Relaxed structures from a DFT study of interstitial O in a stack of amorphous Al2O3 between Ru(0001) electrodes

They can include metastable forms and reference structures, such as a clean host or a free molecule. Learned potentials proposed many of the starting structures, and made any amorphous part.

A periodic cell (Al56O85Ru75), relaxed in r2SCAN:
216
Lattice="9.7515 0 0 0.3751 9.7442 0 0.039 -0.5959 27.3026" pbc="T T T"
Ru 3.326 0.403 0.03
Ru 8.56 1.694 0.014
Ru 1.421 2.354 0.041
Ru 3.998 2.952 0.02
Ru 9.338 4.26 0.012
Ru 2.132 4.991 0.044
Ru 0.32 6.834 0.03
Ru 2.937 7.549 0.004
Ru 5.509 8.203 0.043
Ru 5.94 1.025 0.06
Ru 8.164 3.201 2.048
Ru 6.305 5.158 2.03
Ru 7.434 0.6 2.076
Ru 0.291 1.241 2.061
Ru 2.922 1.914 2.116
Ru 5.539 2.576 2.081
Ru 1.018 3.842 2.131
Ru 3.668 4.492 2.094
Ru 8.927 5.803 2.082
Ru 1.794 6.464 2.078
Ru 4.41 7.084 2.074
Ru 7.055 7.751 2.051
Ru 9.68 8.395 2.063
Ru 2.538 9.059 2.053
Ru 5.17 9.693 2.074
Ru 3.285 0.391 4.215
Ru 5.927 1.053 4.219
Ru 8.552 1.695 4.213
Ru 1.425 2.327 4.246
Ru 4.051 2.989 4.221
Ru 6.674 3.641 4.209
Ru 9.281 4.29 4.228
Ru 2.169 4.936 4.224
Ru 4.808 5.592 4.207
Ru 7.416 6.238 4.223
Ru 0.275 6.893 4.218
Ru 2.922 7.556 4.199
Ru 5.548 8.182 4.209
Ru 8.182 8.84 4.213
Ru 1.043 9.487 4.231
Ru 4.784 -0.043 6.315
Ru 3.668 4.512 6.35
Ru 6.29 5.143 6.344
Ru 1.774 6.469 6.324
Ru 7.412 0.623 6.364
Ru 0.28 1.255 6.389
Ru 2.915 1.899 6.401
Ru 5.563 2.552 6.35
Ru 8.172 3.205 6.391
Ru 1.024 3.852 6.38
Ru 8.922 5.8 6.373
Ru 4.412 7.089 6.36
Ru 7.035 7.738 6.381
Ru 9.669 8.397 6.38
Ru 2.532 9.062 6.382
Ru 3.289 0.371 8.442
Ru 5.864 1.002 8.403
Ru 8.547 1.634 8.448
Ru 4.042 3.02 8.395
Ru 6.631 3.634 8.423
Ru 2.19 4.971 8.403
Ru 4.787 5.62 8.406
Ru 7.429 6.242 8.427
Ru 10.033 6.884 8.448
Ru 2.875 7.496 8.402
Ru 5.511 8.178 8.425
Ru 8.183 8.815 8.411
Ru 1.071 9.474 8.423
Ru 1.444 2.321 8.458
Ru 9.312 4.333 8.461
O 4.756 -0.083 9.905
O 6.249 3.439 10.346
O 8.654 1.199 10.507
Al 2.66 4.053 10.633
Al 7.894 7.263 10.795
O 1.545 2.574 11.014
O 8.984 4.235 11.104
Al 9.536 2.523 11.193
O 7.321 8.867 11.24
Al 7.18 4.491 11.325
Al 5.239 -0.103 11.631
O 6.664 6.165 11.614
O 3.911 3.477 11.888
Al 7.829 0.539 11.957
O 1.91 5.068 11.965
O 9.138 6.834 12.149
Al 9.947 5.271 12.219
O 6.241 1.253 12.302
O 3.804 0.806 12.376
Al 2.472 1.878 12.365
Al 5.425 2.775 12.721
O 8.964 2.051 12.833
O 5.123 8.355 12.789
O 1.246 0.616 12.906
O 6.914 3.771 12.921
O 2.119 8.974 12.946
Al 5.784 6.745 13.05
Al 3.105 4.538 13.255
O 8.865 9.297 13.334
O 4.351 5.837 13.471
Al 3.773 9.24 13.624
O 2.37 2.892 13.788
O 9.496 4.541 13.797
Al 8.79 7.603 13.754
Al 9.581 0.73 14.059
Al 8.182 3.266 14.165
O 7.122 7.118 14.26
O 4.887 3.143 14.401
O 2.359 5.224 14.746
O 10.033 7.019 14.908
O 3.467 8.076 14.996
O 3.66 0.677 15.104
O 8.507 1.678 15.171
Al 3.356 2.446 15.222
Al 0.654 5.248 15.158
Al 3.674 6.328 15.227
O 0.598 -0.123 15.481
O 7.366 4.033 15.607
Al 5.581 4.104 15.892
O 5.305 5.909 15.852
Al 6.681 7.28 16.022
Al 1.251 7.934 16.106
O 1.9 2.301 16.409
O 7.981 8.65 16.433
Al 3.928 9.185 16.354
Al 7.734 0.699 16.508
O 3.983 3.521 16.597
O 9.803 4.745 16.643
O 2.552 6.756 16.75
Al 0.912 0.965 16.836
O 6.213 1.399 16.859
O 5.372 8.342 16.902
Al 8.155 4.587 17.163
O 7.551 6.345 17.366
O 2.162 -0.22 17.539
O 0.484 8.04 17.717
O 9.115 1.168 17.753
Al 2.695 3.082 17.798
O 6.194 3.974 17.815
Al 8.55 7.679 18.122
Al 5.639 2.273 18.189
Al 2.989 6.253 18.349
O 4.735 6.351 18.607
Al 5.687 7.858 18.566
O 3.913 1.961 18.654
O 8.648 3.931 18.839
O 2.577 4.628 18.808
O 1.27 2.556 18.998
O 7.259 8.57 19.045
Al 1.563 8.762 18.982
Al 9.255 2.251 19.21
Al 5.638 4.982 19.16
O 6.623 1.661 19.624
O 2.559 7.423 19.574
O 4.929 8.897 19.739
O 9.067 6.788 19.769
Al 1.685 3.874 20.136
O 10.058 9.152 20.146
Al 8.531 5.131 20.232
O 6.76 5.856 20.172
Al 6.138 0.003 20.281
Al 3.427 1.464 20.269
O 5.039 3.826 20.273
O 2.248 0.15 20.437
Al 3.595 8.227 20.809
Al 6.28 2.878 20.937
O 9.432 1.815 21.032
Al 8.901 8.066 21.058
O 2.708 2.87 21.156
O 7.792 3.807 21.204
O 0.545 4.748 21.155
O 4.811 0.988 21.304
Al 0.727 0.352 21.547
O 7.272 -0.43 21.582
O 4.881 7.287 21.807
Al 6.307 6.21 21.852
O 7.965 6.774 22.285
O 2.597 8.093 22.306
Al 8.437 2.597 22.364
O 6.502 2.358 22.603
O 9.893 8.791 22.578
Al 2.655 2.714 22.89
Al 0.604 4.789 22.947
O 1.659 1.259 23.004
Al 5.031 0.929 23.07
O 5.96 5.05 23.135
Al 7.951 -0.169 23.339
Al 4.129 7.741 23.404
O 4.217 2.428 23.588
O 9.119 3.754 23.567
O 2.147 4.23 23.585
Al 1.454 7.765 23.636
O 3.789 -0.231 23.743
O 8.675 1.386 23.705
O 0.407 6.338 23.721
Al 5.661 3.442 23.884
O 6.294 0.211 23.976
Al 8.466 6.695 24.005
O 2.964 6.753 24.344
O 5.629 7.423 24.37
Al 2.277 0.394 24.454
O 8.275 8.298 24.663
Al 5.931 5.786 24.885
Al 8.56 2.678 25.002
Al 2.884 5.123 25.034
O 1.511 8.934 24.961
O 6.812 3.04 25.15
O 4.627 4.597 25.106
O 7.653 5.698 25.151
Al 6.548 8.728 25.207
O 2.796 1.353 25.819
Ru 1.096 8.861 27.222
Ru 6.709 3.02 27.268
Ru 4.802 4.951 27.296
Ru 7.517 5.669 27.287
Ru 8.244 8.277 27.288

A periodic cell (Al56O85Ru75), relaxed in r2SCAN:
216
Lattice="9.7515 0 0 0.3751 9.7442 0 0.039 -0.5959 27.3026" pbc="T T T"
Ru 3.329 0.428 0.033
Ru 8.566 1.721 0.013
Ru 1.427 2.379 0.042
Ru 4 2.978 0.022
Ru 9.343 4.28 0.016
Ru 4.766 5.561 -0.002
Ru 0.326 6.859 0.036
Ru 2.943 7.573 0.002
Ru 5.513 8.232 0.044
Ru 5.944 1.048 0.059
Ru 2.138 5.011 0.053
Ru 6.309 5.184 2.032
Ru 4.8 -0.025 2.074
Ru 7.439 0.627 2.07
Ru 0.299 1.266 2.059
Ru 2.927 1.94 2.121
Ru 5.544 2.601 2.08
Ru 8.17 3.225 2.051
Ru 1.024 3.868 2.134
Ru 3.671 4.517 2.099
Ru 8.933 5.829 2.086
Ru 1.799 6.489 2.083
Ru 4.415 7.11 2.077
Ru 7.058 7.778 2.054
Ru 9.685 8.419 2.065
Ru 2.545 9.083 2.055
Ru 3.29 0.422 4.218
Ru 5.932 1.078 4.218
Ru 8.558 1.722 4.209
Ru 1.431 2.356 4.25
Ru 4.049 3.02 4.222
Ru 6.682 3.669 4.207
Ru 9.289 4.313 4.231
Ru 2.177 4.962 4.241
Ru 4.807 5.619 4.206
Ru 7.421 6.264 4.22
Ru 0.285 6.925 4.227
Ru 2.933 7.583 4.201
Ru 5.552 8.21 4.209
Ru 8.186 8.866 4.204
Ru 1.052 9.513 4.226
Ru 4.793 -0.01 6.318
Ru 5.566 2.583 6.345
Ru 6.292 5.169 6.33
Ru 1.789 6.496 6.337
Ru 7.415 0.647 6.36
Ru 0.292 1.285 6.392
Ru 2.923 1.935 6.412
Ru 8.177 3.223 6.38
Ru 1.037 3.877 6.393
Ru 3.671 4.539 6.374
Ru 8.922 5.83 6.362
Ru 4.417 7.115 6.368
Ru 7.047 7.768 6.381
Ru 9.67 8.447 6.358
Ru 2.537 9.087 6.384
Ru 3.3 0.398 8.448
Ru 5.869 1.03 8.41
Ru 8.549 1.643 8.436
Ru 4.055 3.051 8.412
Ru 6.646 3.655 8.395
Ru 4.798 5.655 8.41
Ru 7.39 6.277 8.413
Ru 2.925 7.551 8.403
Ru 5.531 8.21 8.433
Ru 8.19 8.836 8.402
Ru 1.079 9.499 8.417
Ru 1.457 2.305 8.474
Ru 9.33 4.381 8.465
Ru 2.158 4.998 8.512
Ru 0.29 6.89 8.461
O 4.762 -0.055 9.929
O 0.705 5.553 9.929
O 6.23 3.404 10.265
O 8.659 1.062 10.469
Al 2.785 3.929 10.714
Al 7.788 7.16 10.795
O 1.573 2.467 11.049
Al 9.535 2.416 11.144
O 8.848 4.046 11.136
O 7.28 8.759 11.31
Al 7.091 4.355 11.42
O 6.585 6.059 11.647
Al 5.255 -0.118 11.656
O 4.062 3.545 11.924
Al 0.254 5.224 11.884
Al 7.895 0.415 11.979
O 1.992 4.956 12
O 9.088 6.74 12.066
O 6.33 1.143 12.359
O 3.928 0.984 12.456
Al 2.341 1.733 12.478
O 9.13 1.851 12.784
Al 5.345 2.568 12.816
O 4.948 8.384 12.76
O 6.884 3.562 12.959
Al 5.711 6.788 13.024
O 1.622 0.281 13.192
Al 3.171 4.481 13.292
O 9.006 9.161 13.293
O 4.324 5.87 13.499
O 9.502 4.478 13.656
Al 8.775 7.474 13.684
Al 3.681 9.385 13.679
O 2.374 2.849 13.809
Al 9.743 0.585 14.028
Al 8.234 3.192 14.139
O 7.073 7.146 14.218
O 4.84 3.142 14.447
O 2.387 5.167 14.783
O 10.029 6.943 14.848
O 3.309 8.107 14.924
Al 0.648 5.15 15.024
O 8.583 1.596 15.11
O 3.69 0.671 15.191
Al 3.657 6.343 15.204
Al 3.34 2.438 15.276
O 0.578 -0.212 15.559
O 7.377 3.978 15.586
Al 5.587 4.092 15.898
O 5.295 5.902 15.85
Al 6.669 7.262 16.004
Al 1.196 7.831 16.099
O 1.891 2.271 16.436
O 7.964 8.622 16.438
Al 3.843 9.129 16.37
Al 7.76 0.675 16.464
O 9.816 4.698 16.544
O 3.995 3.492 16.651
O 6.25 1.395 16.829
O 2.599 6.791 16.759
Al 0.901 0.932 16.861
O 5.321 8.315 16.875
Al 8.187 4.561 17.117
O 7.563 6.309 17.331
O 2.145 -0.222 17.607
O 0.468 7.953 17.722
O 9.104 1.149 17.756
Al 2.692 3.056 17.823
O 6.208 3.958 17.814
Al 8.52 7.652 18.11
Al 5.637 2.253 18.152
Al 2.999 6.233 18.354
Al 5.648 7.869 18.549
O 4.741 6.339 18.616
O 3.92 1.939 18.67
O 8.681 3.933 18.812
O 2.557 4.617 18.811
O 1.271 2.531 19.018
O 7.232 8.546 19.03
Al 1.537 8.703 18.969
Al 9.247 2.24 19.205
Al 5.652 4.967 19.156
O 6.623 1.648 19.603
O 2.562 7.402 19.586
O 4.915 8.899 19.746
O 9.057 6.781 19.776
Al 1.678 3.861 20.145
O 10.065 9.141 20.143
Al 8.53 5.115 20.213
O 6.769 5.842 20.174
Al 6.139 -0.007 20.268
Al 3.428 1.45 20.28
O 5.036 3.833 20.286
O 2.264 0.137 20.506
Al 3.586 8.22 20.824
Al 6.263 2.851 20.926
O 9.428 1.804 21.033
Al 8.906 8.056 21.06
O 2.71 2.866 21.165
O 7.789 3.781 21.173
O 0.539 4.74 21.161
O 4.835 1.005 21.302
Al 0.726 0.355 21.547
O 7.279 -0.433 21.57
Al 6.311 6.206 21.844
O 4.893 7.293 21.823
O 7.963 6.78 22.297
O 2.599 8.043 22.326
Al 8.432 2.597 22.354
O 6.505 2.366 22.607
O 9.898 8.792 22.581
Al 2.653 2.718 22.896
Al 0.601 4.793 22.948
O 1.649 1.271 23.023
Al 5.028 0.929 23.069
O 5.968 5.056 23.142
Al 7.952 -0.168 23.329
Al 4.127 7.735 23.419
O 4.218 2.43 23.593
O 9.109 3.759 23.562
O 2.146 4.236 23.591
O 3.781 -0.23 23.737
O 8.669 1.388 23.703
O 0.407 6.337 23.736
Al 1.452 7.765 23.654
Al 5.665 3.442 23.879
O 6.293 0.208 23.966
Al 8.468 6.7 24.01
O 2.966 6.765 24.393
O 5.62 7.427 24.402
Al 2.276 0.402 24.459
O 8.28 8.306 24.666
Al 5.938 5.783 24.88
Al 8.558 2.682 24.993
Al 2.884 5.121 25.041
O 1.508 8.945 24.972
O 4.63 4.604 25.114
O 6.813 3.052 25.154
O 7.657 5.711 25.166
Al 6.557 8.737 25.207
O 2.803 1.362 25.823
Ru 1.1 8.884 27.225
Ru 6.717 3.044 27.273
Ru 7.522 5.691 27.296
Ru 8.25 8.303 27.286

A periodic cell (Al56O85Ru75), relaxed in r2SCAN:
216
Lattice="9.7515 0 0 0.3751 9.7442 0 0.039 -0.5959 27.3026" pbc="T T T"
Ru 3.372 0.389 0.009
Ru 5.983 1.023 0.045
Ru 1.462 2.344 0.024
Ru 4.041 2.942 0.007
Ru 9.383 4.251 0
Ru 2.169 4.979 0.031
Ru 0.364 6.825 0.01
Ru 5.556 8.186 0.037
Ru 0.336 1.236 2.045
Ru 8.211 3.185 2.03
Ru 6.347 5.151 2.018
Ru 7.101 7.748 2.034
Ru 9.725 8.39 2.035
Ru 2.589 9.054 2.035
Ru 7.479 0.595 2.06
Ru 2.966 1.904 2.102
Ru 5.583 2.564 2.067
Ru 1.066 3.831 2.115
Ru 3.711 4.481 2.08
Ru 8.973 5.793 2.059
Ru 1.841 6.456 2.061
Ru 4.451 7.076 2.061
Ru 5.215 9.69 2.061
Ru 3.334 0.389 4.201
Ru 5.981 1.045 4.205
Ru 8.594 1.685 4.199
Ru 1.475 2.319 4.229
Ru 4.095 2.982 4.204
Ru 6.72 3.635 4.182
Ru 9.327 4.276 4.195
Ru 2.222 4.928 4.201
Ru 4.854 5.584 4.186
Ru 7.46 6.233 4.19
Ru 0.334 6.883 4.189
Ru 2.971 7.552 4.175
Ru 5.591 8.177 4.184
Ru 8.228 8.84 4.186
Ru 1.097 9.483 4.204
Ru 4.84 -0.051 6.301
Ru 5.61 2.541 6.34
Ru 3.716 4.502 6.333
Ru 6.334 5.13 6.323
Ru 8.978 5.78 6.299
Ru 1.852 6.456 6.289
Ru 4.465 7.09 6.348
Ru 7.066 7.744 6.33
Ru 9.737 8.398 6.32
Ru 7.461 0.615 6.36
Ru 0.325 1.252 6.373
Ru 2.965 1.9 6.385
Ru 8.224 3.201 6.365
Ru 1.067 3.851 6.361
Ru 2.584 9.053 6.36
Ru 7.48 6.261 8.335
Ru 8.247 8.767 8.345
Ru 3.329 0.37 8.431
Ru 5.911 0.998 8.396
Ru 8.585 1.648 8.447
Ru 1.469 2.333 8.439
Ru 4.089 3.014 8.386
Ru 6.676 3.638 8.383
Ru 9.379 4.27 8.424
Ru 2.237 4.958 8.392
Ru 4.856 5.608 8.382
Ru 0.338 6.878 8.378
Ru 2.923 7.495 8.375
Ru 5.537 8.207 8.41
Ru 1.147 9.491 8.392
O 8.656 7.202 9.849
O 4.761 -0.009 9.934
O 6.206 3.65 10.285
O 8.555 1.296 10.52
Al 2.566 4.168 10.706
O 1.477 2.65 11.075
Al 9.444 2.682 11.114
O 8.869 4.411 11.208
Al 7.063 4.603 11.415
Al 7.871 7.435 11.351
O 7.18 8.994 11.464
Al 5.153 0.07 11.691
O 6.522 6.293 11.652
O 3.898 3.778 11.911
Al 7.787 0.689 12.035
O 1.764 5.179 12.03
O 3.799 1.118 12.423
O 6.198 1.409 12.352
Al 9.818 5.387 12.404
Al 2.25 1.897 12.464
O 9.016 6.934 12.589
O 9.025 2.117 12.798
Al 5.263 2.86 12.763
O 4.818 8.543 12.789
O 6.823 3.828 12.967
Al 5.556 6.938 13.028
O 1.521 0.465 13.22
Al 2.993 4.663 13.292
O 8.895 9.423 13.351
O 4.164 6.035 13.523
Al 3.185 -0.208 13.688
O 2.293 3.003 13.811
O 9.441 4.567 13.938
Al 9.675 0.816 14.04
Al 8.119 3.335 14.191
O 6.868 7.215 14.232
Al 8.584 7.903 14.215
O 4.772 3.297 14.436
O 2.267 5.289 14.841
O 3.17 8.257 15.008
O 8.516 1.79 15.137
O 9.98 7.107 15.069
O 3.645 0.807 15.187
Al 3.275 2.575 15.256
Al 0.562 5.342 15.278
Al 3.543 6.466 15.25
O 0.47 -0.033 15.576
O 7.272 4.109 15.634
Al 5.489 4.212 15.899
O 5.171 6 15.891
O 7.892 8.735 15.898
Al 6.53 7.354 15.989
Al 1.25 8.046 16.177
Al 7.712 0.734 16.378
O 1.836 2.385 16.438
Al 3.845 9.291 16.394
O 3.948 3.575 16.667
O 9.696 4.865 16.77
O 2.538 6.85 16.822
Al 0.825 1.071 16.895
O 6.209 1.402 16.859
O 5.284 8.409 16.904
Al 8.038 4.615 17.211
O 7.456 6.468 17.374
O 2.069 -0.165 17.567
O 9.014 1.199 17.761
Al 2.665 3.102 17.842
O 6.178 4.019 17.848
O 0.382 8.089 17.763
Al 5.634 2.289 18.177
Al 8.576 7.527 18.332
Al 2.974 6.256 18.385
Al 5.682 7.854 18.541
O 4.718 6.354 18.647
O 3.896 1.955 18.651
O 8.582 3.941 18.888
O 2.526 4.638 18.855
O 1.199 2.547 19.001
O 7.273 8.592 18.959
Al 1.524 8.789 19.011
Al 9.154 2.246 19.239
Al 5.606 4.982 19.224
O 6.641 1.665 19.614
O 2.529 7.445 19.579
O 4.952 8.89 19.744
O 9.062 6.739 19.877
Al 1.619 3.847 20.157
O 6.747 5.847 20.22
O 10.043 9.115 20.211
Al 6.161 -0.004 20.256
Al 3.423 1.469 20.273
O 5.008 3.794 20.294
Al 8.493 5.077 20.318
O 2.242 0.155 20.44
Al 3.583 8.23 20.802
Al 6.228 2.823 20.971
O 9.404 1.79 21.055
O 2.672 2.856 21.157
O 7.742 3.759 21.245
O 0.494 4.714 21.196
Al 8.912 8.039 21.166
O 4.835 1.023 21.284
O 7.251 -0.465 21.588
Al 0.725 0.341 21.584
O 4.841 7.262 21.779
Al 6.286 6.22 21.901
O 7.963 6.757 22.327
O 2.568 8.103 22.299
Al 8.413 2.565 22.396
O 6.486 2.314 22.639
O 9.873 8.774 22.632
Al 2.645 2.702 22.895
O 1.651 1.246 23.015
Al 0.586 4.763 22.986
Al 5.051 0.928 23.067
O 5.944 5.024 23.138
Al 7.937 -0.188 23.389
Al 4.121 7.73 23.378
O 4.208 2.415 23.58
O 9.104 3.725 23.591
O 2.14 4.216 23.589
O 3.795 -0.242 23.704
O 8.671 1.359 23.729
O 0.404 6.321 23.746
Al 1.461 7.743 23.656
Al 5.648 3.433 23.909
O 6.284 0.184 23.997
Al 8.465 6.677 24.048
O 2.972 6.734 24.32
O 5.655 7.399 24.269
Al 2.297 0.38 24.453
O 8.264 8.278 24.709
Al 5.91 5.793 24.905
Al 8.557 2.651 25.03
Al 2.884 5.111 25.035
O 1.536 8.919 24.966
O 4.624 4.577 25.105
O 7.634 5.658 25.148
O 6.807 3.01 25.156
Al 6.504 8.685 25.211
O 2.84 1.338 25.804
Ru 1.143 8.855 27.217
Ru 8.643 1.09 27.299
Ru 6.741 3.01 27.264
Ru 4.841 4.943 27.288
Ru 7.557 5.658 27.277
Ru 3.02 6.948 27.291
Ru 8.282 8.264 27.259

A periodic cell (Al56O84Ru75), relaxed in r2SCAN:
215
Lattice="9.7515 0 0 0.3751 9.7442 0 0.039 -0.5959 27.3026" pbc="T T T"
Ru 3.361 0.378 0.008
Ru 5.972 1.011 0.045
Ru 1.452 2.334 0.024
Ru 4.031 2.931 0.007
Ru 9.372 4.239 -0.001
Ru 2.159 4.969 0.028
Ru 0.354 6.813 0.008
Ru 5.547 8.175 0.033
Ru 0.324 1.224 2.044
Ru 8.199 3.174 2.029
Ru 6.336 5.139 2.016
Ru 7.089 7.737 2.032
Ru 9.714 8.379 2.034
Ru 2.577 9.043 2.035
Ru 7.467 0.584 2.059
Ru 2.955 1.892 2.102
Ru 5.572 2.553 2.067
Ru 1.055 3.82 2.114
Ru 3.699 4.47 2.079
Ru 8.961 5.781 2.058
Ru 1.83 6.444 2.059
Ru 4.441 7.065 2.059
Ru 5.204 9.678 2.06
Ru 3.323 0.376 4.2
Ru 5.967 1.034 4.205
Ru 8.582 1.674 4.199
Ru 1.461 2.309 4.227
Ru 4.083 2.971 4.204
Ru 6.707 3.623 4.182
Ru 9.314 4.263 4.195
Ru 2.209 4.916 4.2
Ru 4.843 5.571 4.186
Ru 7.447 6.22 4.19
Ru 0.321 6.871 4.187
Ru 2.958 7.54 4.173
Ru 5.579 8.166 4.183
Ru 8.216 8.827 4.184
Ru 1.084 9.472 4.203
Ru 4.828 -0.062 6.301
Ru 5.597 2.531 6.341
Ru 3.699 4.492 6.336
Ru 6.32 5.116 6.326
Ru 8.964 5.768 6.299
Ru 1.838 6.445 6.287
Ru 4.452 7.079 6.347
Ru 7.052 7.732 6.329
Ru 9.725 8.387 6.318
Ru 7.448 0.604 6.357
Ru 0.312 1.241 6.37
Ru 2.951 1.889 6.382
Ru 8.209 3.19 6.37
Ru 1.053 3.841 6.361
Ru 2.571 9.041 6.358
Ru 7.467 6.25 8.334
Ru 8.233 8.756 8.343
Ru 3.319 0.361 8.43
Ru 5.899 0.987 8.396
Ru 8.572 1.633 8.443
Ru 1.461 2.317 8.434
Ru 4.068 3 8.386
Ru 6.662 3.628 8.394
Ru 9.36 4.261 8.431
Ru 2.22 4.959 8.402
Ru 4.842 5.597 8.381
Ru 0.323 6.868 8.374
Ru 2.912 7.486 8.374
Ru 5.524 8.196 8.41
Ru 1.135 9.483 8.389
O 8.643 7.199 9.838
O 4.76 -0.015 9.936
O 6.225 3.659 10.306
O 8.566 1.29 10.512
Al 2.565 4.141 10.673
O 1.481 2.645 11.078
Al 9.447 2.677 11.115
O 8.907 4.407 11.194
Al 7.105 4.607 11.429
Al 7.903 7.421 11.365
O 7.2 8.983 11.466
Al 5.175 0.073 11.685
O 6.541 6.292 11.656
O 3.864 3.809 11.906
Al 7.807 0.681 12.032
O 6.22 1.409 12.342
O 3.832 1.159 12.43
Al 9.982 5.37 12.366
Al 2.263 1.905 12.467
O 9.068 6.902 12.575
O 9.038 2.105 12.791
Al 5.263 2.854 12.753
O 4.829 8.559 12.783
O 6.831 3.821 12.968
Al 5.558 6.942 13.016
O 1.544 0.469 13.215
Al 2.946 4.688 13.273
O 8.922 9.41 13.341
O 4.138 6.054 13.491
Al 3.207 -0.193 13.693
O 2.288 3.017 13.807
O 9.46 4.561 13.915
Al 9.689 0.813 14.036
Al 8.135 3.341 14.183
O 6.882 7.221 14.214
Al 8.61 7.882 14.189
O 4.779 3.299 14.426
O 2.273 5.294 14.849
O 3.19 8.27 14.999
O 8.529 1.791 15.129
O 9.99 7.109 15.07
O 3.653 0.823 15.189
Al 3.549 6.481 15.239
Al 3.282 2.593 15.251
Al 0.557 5.341 15.261
O 0.488 -0.028 15.573
O 7.282 4.115 15.626
Al 5.498 4.221 15.879
O 5.182 6.011 15.86
O 7.903 8.74 15.89
Al 6.545 7.371 15.975
Al 1.25 8.05 16.178
Al 7.721 0.739 16.369
O 1.843 2.4 16.433
Al 3.852 9.3 16.393
O 3.958 3.59 16.66
O 9.698 4.874 16.76
O 2.552 6.87 16.815
Al 0.835 1.083 16.889
O 6.219 1.409 16.851
O 5.294 8.418 16.896
Al 8.042 4.624 17.205
O 7.459 6.479 17.368
O 2.079 -0.15 17.567
O 9.023 1.209 17.754
Al 2.674 3.117 17.835
O 6.188 4.03 17.841
O 0.389 8.099 17.763
Al 5.643 2.3 18.167
Al 8.581 7.537 18.326
Al 2.981 6.269 18.377
Al 5.693 7.861 18.531
O 3.904 1.969 18.643
O 4.726 6.363 18.632
O 2.53 4.652 18.847
O 8.591 3.952 18.883
O 1.208 2.558 18.996
O 7.281 8.604 18.952
Al 1.532 8.803 19.008
Al 9.162 2.257 19.232
Al 5.612 4.992 19.216
O 6.645 1.676 19.606
O 2.538 7.457 19.572
O 4.96 8.896 19.736
O 9.066 6.75 19.873
Al 6.166 0.007 20.247
Al 1.624 3.861 20.151
O 6.751 5.859 20.213
O 10.049 9.125 20.208
Al 3.426 1.484 20.266
O 5.011 3.807 20.288
Al 8.496 5.087 20.312
O 2.249 0.167 20.435
Al 3.59 8.242 20.797
O 9.408 1.801 21.049
Al 6.229 2.832 20.964
O 2.675 2.869 21.152
O 7.743 3.77 21.239
O 0.497 4.724 21.191
Al 8.915 8.05 21.161
O 4.838 1.035 21.275
O 7.254 -0.453 21.581
Al 0.728 0.35 21.58
O 4.844 7.272 21.775
Al 6.287 6.228 21.894
O 7.963 6.767 22.323
O 2.568 8.112 22.292
Al 8.413 2.574 22.389
O 6.487 2.324 22.634
O 9.874 8.783 22.628
Al 2.645 2.711 22.89
O 1.651 1.255 23.01
Al 0.586 4.772 22.981
Al 5.052 0.937 23.06
O 5.942 5.033 23.134
Al 7.938 -0.18 23.384
Al 4.12 7.739 23.373
O 4.208 2.423 23.576
O 9.101 3.735 23.585
O 2.138 4.222 23.587
Al 1.46 7.75 23.65
O 3.794 -0.233 23.697
O 8.67 1.369 23.725
O 0.402 6.329 23.742
Al 5.648 3.441 23.904
O 6.283 0.191 23.99
Al 8.463 6.683 24.045
O 2.971 6.74 24.312
O 5.651 7.408 24.27
Al 2.296 0.385 24.447
O 8.263 8.284 24.705
Al 5.907 5.801 24.901
Al 8.555 2.662 25.023
Al 2.883 5.118 25.031
O 1.535 8.924 24.962
O 4.622 4.583 25.102
O 7.631 5.663 25.145
O 6.804 3.013 25.153
Al 6.504 8.694 25.207
O 2.834 1.336 25.805
Ru 1.134 8.846 27.215
Ru 8.632 1.079 27.298
Ru 6.731 2.999 27.261
Ru 4.831 4.933 27.286
Ru 7.547 5.648 27.275
Ru 3.009 6.937 27.29
Ru 8.272 8.253 27.259
